Ru5Rh (space group Cm), dilute Mn solute by PBEsol => manganese heat of solution -0.01 eV, solution energy of Mn at the solubility limit 0.34 eV, lattice volume change per dissolved manganese atom -2.8 Å^3
HfZr₂N (space group Cmc2₁), dilute Mn impurity by r²SCAN => manganese heat of solution 0.86 eV, solution energy of Mn at the solubility limit 1.12 eV, lattice volume change per dissolved manganese atom -5.5 Å^3
Hf₃BN₂ (space group Immm), dilute Mn impurity by r²SCAN => manganese heat of solution 2.56 eV, solution energy of Mn at the solubility limit 2.67 eV, lattice volume change per dissolved manganese atom -1.9 Å^3